NiCaGe2 (Cmcm) by DFT (r2SCAN) → bulk modulus 85 GPa
Sr (Im-3m) by DFT (PBEsol) → bulk modulus 13 GPa [measured: Sr (Fm-3m): bulk modulus 11.6 GPa (298 K, isothermal)]
SnIn2SrO6 (R-3) by SevenNet-0 (machine-learned potential) → bulk modulus 89 GPa
AgCdPS4 (I-4) by SevenNet-0 (machine-learned potential) → bulk modulus 23 GPa
Sn3AuPd5 (P63/mcm) by DFT (PBEsol) → bulk modulus 158 GPa
SnBi2Zr3 (Cmcm) by DFT (r2SCAN) → bulk modulus 88 GPa
Ru4TiGe3 (I4/mmm) by PET-OMat-S (machine-learned potential) → bulk modulus 211 GPa
AuZnNi8Mg2 (P-4m2) by PET-OMat-S (machine-learned potential) → bulk modulus 144 GPa
Pt5PdB2 (Immm) by DFT (r2SCAN) → bulk modulus 240 GPa
ScSiSe3 (P-31m) by HSE06+D3 → bulk modulus 24 GPa
GaNiPdHf (F-43m), in the unit cell of TiPdNiGa by DFT (PBEsol) → bulk modulus 256 GPa
ordered Hg0.5Cd0.5Te0.5Se0.5 (P4/mmm) by PET-OMat-S (machine-learned potential) → bulk modulus 52 GPa